bare Cu(100), ordered monolayer of the thiol C6H6S (R-SH → RS* + ½ H2, R = phenyl), 5.26 molecules per nm², 2 per cell by rev-vdW-DF2 (remark: this kind of calculation missed its lab check; without the metal adatoms that real thiolates bind) => z_max(molecules) − z_max(uncoated surface), excluding H atoms 6.0 Å